First-principles data

- RbCl2F [P4/mmm], +1% uniaxial strain along [100], other dimensions held: DFT-r2SCAN computed direct gap E_g,dir 2.786 eV
- Sc2PdAl6 [P-3m1, trigonal]: rSCAN D(E) averaged from about 0.2 eV below to about 0.2 eV above E_F 0.460 states/eV per atom
- CaSn2 [P-3m1, trigonal]: DFT-HSE06 E_form -0.4 eV/atom
- BaSrHf3Se8 [Cm], on the lattice of BaSrHf3S8: DFT-HSE06 nearest-neighbor distance averaged over all atoms 2.641 Å, mean distance between the Se site and its first-shell neighbors 2.641 Å
- TiNbAl [Imm2]: DFT-HSE06 D(E) averaged from about 0.2 eV below to about 0.2 eV above E_F 0.693 states/eV per atom, mean Fermi speed 3.763 10⁵ m/s
- MgLa2GeO6 [C2/m, monoclinic]: MS1 volume per atom 12 Å^3/atom
- L10 MnAl: AM05 volume per atom 13 Å^3/atom
- NbIr5 [Cmmm]: r²SCAN+rVV10 computed E_gap 0.0 eV
- V2Cu3Ir3 [P-6m2, hexagonal], cell parameters taken from V2Ru3Ir3: DFT-HSE06 computed E_gap 0.0 eV
- In3Al3PN5 [P3m1, trigonal]: MACE-MPA-0 (machine-learned potential) lowest optical-branch frequency at the BZ center (negative for an imaginary mode) 45.97 cm^-1
- ordered BiSI0.5Cl0.5 [Pm, monoclinic]: SOGGA (remark: doubtful: it includes the strain energy of another functional's geometry) E_mix (ref. BiSCl and BiSI, both P3m1) 1.766 meV per atom
- RbAg2H3 [Immm]: DFT-PBEsol computed E_gap 0.9 eV